Within r2SCAN+rVV10, Ba3PdAs4 in Immm, orthorhombic is found to have a perceptual lightness L* of 66, a redness (a*) of 4, a CIELAB yellow-blue coordinate b* of -4 and a CIELAB chroma C* of 6.

RbBaPaSe4 in I4mm, tetragonal was studied in r2SCAN+rVV10 shifted to the HSE06 gap, where its static refractive index n(0) equals 2.41, its optical permittivity ε_opt equals 5.80, its n at 589 nm equals 2.80, its optical anisotropy Δn in the long-wavelength limit equals 0.025, its Δn(589 nm) equals 0.095 and its direct absorption edge (α = 1 μm⁻¹) equals 2.23 eV.

C6H16Cl2N4O10 in P21/c, monoclinic was studied in r2SCAN+rVV10 shifted to the HSE06 gap, where its static refractive index n(0) equals 1.61, its optical permittivity ε_opt equals 2.58, its n at 589 nm equals 1.62, its optical anisotropy Δn in the long-wavelength limit equals 0.067, its Δn(589 nm) equals 0.072 and its V_d equals 61.

Tl3NbSe4 in I-43m, cubic was studied in r2SCAN shifted to the HSE06 gap + SOC, where its direct-transition absorption coefficient α(589 nm) equals 0.00 per μm and its η_max of an ideal 0.5 μm thick solar cell (direct transitions only) equals 11.2 %.

Within r2SCAN+rVV10, Cu2MnSnTe2Se2 in C2, monoclinic is found to have a magnitude of e²qQ/h at the Mn site of 12.3 MHz, a highest ν_NQR(Mn) of 3.35 MHz, an electric field gradient (EFG) V_zz at tin nuclei of -2.76 ×10²¹ V/m², a quadrupole asymmetry parameter for tin of 0.70, an electric field gradient (EFG) V_zz at tellurium nuclei of 42.8 ×10²¹ V/m² and a quadrupole asymmetry parameter for tellurium of 0.02.

Within DFT (r2SCAN), Ni3In2Sn in P6/mmm is found to have a ρλ product along the least favorable axis of 17.7 ×10⁻¹⁶ Ω m².

Within r2SCAN+U, SrCuZn(PO4)2 in P-1 is found to have an average Bader volume of Sr of 16.9 Å3, an average Bader volume of Cu of 9.1 Å3, an average Bader volume of Zn of 9.6 Å3, an average Bader volume of P of 2.8 Å3 and an average Bader volume of O of 13.8 Å3.

Within DFT (r2SCAN), YFe2In in Pmma is found to have a NN Fe–Fe separation of 2.47 Å, a nearest-neighbour bond length d(Fe–In) of 2.78 Å and a nearest-neighbour bond length d(Y–Fe) of 2.80 Å.

Mg3Pd2In2 in R-3m, rhombohedral was studied in DFT (r2SCAN), where its average Bader volume of Mg equals 6.8 Å3, its average Bader volume of Pd equals 31.1 Å3 and its average Bader volume of In equals 25.8 Å3.

C11H16N4O5 in P21, monoclinic was studied in r2SCAN+rVV10, where its splitting of the top two valence bands equals 0.00 eV.

Within DFT (r2SCAN), La2RuAgC in P4/mmm, tetragonal is found to have an occupation n_5d per La atom of 2.1, a mean energy of the filled lanthanum 5d states measured from the Fermi level of -2.08 eV, an occupation n_4f per La atom of 0.2, a mean energy of the filled lanthanum 4f states measured from the Fermi level of -1.74 eV, an occupation n_4d per Ru atom of 7.1 and a mean energy of the filled ruthenium 4d states measured from the Fermi level of -2.11 eV.

Within r2SCAN+U, CaNiO3 in P63/mmc, hexagonal is found to have a conduction-band effective mass of 1.50 m_e.

ZrRuC in P-62m was studied in DFT (r2SCAN), where its DOS at E_F equals 0.45 per eV per atom.

Within r2SCAN+rVV10, C10H6N2O4 in P-1, triclinic is found to have a nearest-neighbour bond length d(C–H) of 1.08 Å, a nearest-neighbour bond length d(O–N) of 1.22 Å and a NN C–C separation of 1.37 Å.

Within DFT (r2SCAN), NaPbTi2O6 in C2/c is found to have an intensity reflection coefficient at 450 nm of 19 %, an intensity reflection coefficient at 550 nm of 16 %, an intensity reflection coefficient at 633 nm of 14 % and an intensity reflection coefficient at 650 nm of 14 %.

Within r2SCAN+rVV10, Tl2AgNbS4 in Fddd, orthorhombic is found to have an occupation n_6s per Tl atom of 1.9, an occupied Tl 6s band center relative to the valence band maximum of -4.07 eV, an occupation n_6p per Tl atom of 0.9, an occupation n_4d per Ag atom of 9.7, an occupied Ag 4d band center relative to the valence band maximum of -3.57 eV and an occupation n_4d per Nb atom of 4.0.